arsenopyrite-type RuSbTe, point defect O_Te
functional: r²SCAN with HSE06 band edges
remark: further charges may be stable
number of unpaired electrons (q = +2): 0.00
number of unpaired electrons (q = +1): 1
number of unpaired electrons (q = 0): 0.00
number of unpaired electrons (q = -2): 0.00

BaHf2O5 [C2/m], Cl on O's site, site 4i at 0.3 0 0.62
functional: r²SCAN with HSE06 band edges
remark: further charges may be stable
number of unpaired electrons (q = +1): 0.00
number of unpaired electrons (q = 0): 1

InAl7N8 [Cm], point defect Mg_Al, site 2a: 0.09 0 0.67
functional: r²SCAN with HSE06 band edges
remark: further charges may be stable
number of unpaired electrons (q = 0): 1
number of unpaired electrons (q = -1): 0.00

K3BAs2 [C2/c], interstitial B
functional: r²SCAN+rVV10 with HSE06 band edges
number of unpaired electrons (q = +2): 1
number of unpaired electrons (q = +1): 0.00
number of unpaired electrons (q = 0): 1
number of unpaired electrons (q = -1): 0.00

Sr2NbN3 [C2/c], point defect W_Nb
functional: r²SCAN with HSE06 band edges
number of unpaired electrons (q = +1): 0.00
number of unpaired electrons (q = 0): 1
number of unpaired electrons (q = -1): 0.00

SiSeS [Cmmm], point defect Fe_Si
functional: r²SCAN+rVV10 with HSE06 band edges
remark: further charges may be stable
number of unpaired electrons (q = +1): 1
number of unpaired electrons (q = 0): 4
number of unpaired electrons (q = -1): 5
number of unpaired electrons (q = -2): 4

SrGeTeO6 [P312], Li on Sr's site
functional: r²SCAN with HSE06 band edges
remark: further charges may be stable
number of unpaired electrons (q = +1): 0.00
number of unpaired electrons (q = 0): 1
number of unpaired electrons (q = -1): 0.00

4H-AlN [P63mc], Be on Al's site, site 2b at 1/3 2/3 0.25
functional: r²SCAN with HSE06 band edges
remark: further charges may be stable
number of unpaired electrons (q = 0): 1
number of unpaired electrons (q = -1): 0.00

o-HfO2 [Pca21], point defect Ru_i
functional: r²SCAN with HSE06 band edges
remark: further charges may be stable
number of unpaired electrons (q = +4): 2
number of unpaired electrons (q = +3): 1
number of unpaired electrons (q = +2): 0.00
number of unpaired electrons (q = 0): 0.00
number of unpaired electrons (q = -2): 0.00

Cd3ZnTe4 [I-42m], point defect V_Zn
functional: r²SCAN+rVV10 with HSE06 band edges
number of unpaired electrons (q = 0): 0.00
number of unpaired electrons (q = -1): 1
number of unpaired electrons (q = -2): 0.00

zinc-blende InAs [F-43m], Sb on In's site
functional: r²SCAN+rVV10 with HSE06 band edges
remark: further charges may be stable
number of unpaired electrons (q = +2): 0.00
number of unpaired electrons (q = +1): 1

AgZnGaS3 [Cm], point defect Ag_Zn
functional: r²SCAN with HSE06 band edges
number of unpaired electrons (q = 0): 1
number of unpaired electrons (q = -1): 0.00